With r2SCAN+rVV10, we obtain for the etch step HBr(g) → Br (on 1 Ga) + H (on 1 OH) (HBr splitting its H-Br bond, starting over Ga and O) on hydroxylated β-Ga2O3(010), with 5.8 terminal OH and 5.8 bridging OH per nm² (1.37 nm² cell) (remark: charges from the smooth valence density) a combined Bader charge of the atoms originally in the gas phase, with the products still adsorbed of 0.07 e.
With r2SCAN+rVV10, we obtain for polar orthorhombic (Pca21) ZrO2 with Y on 6.25% of the cation sites and compensating vacancies on 1.56% of the O sites ((111) film at +1% biaxial strain, one quasi-random Zr30Y2O63 cell) an effective coordination number (ECN) of Y of 6.4, an average length of bonds to Y of 2.269 Å, an effective coordination number (ECN) of Zr of 6.6, an average length of bonds to Zr of 2.149 Å, an effective coordination number (ECN) of O of 3.4 and an average length of bonds to O of 2.153 Å.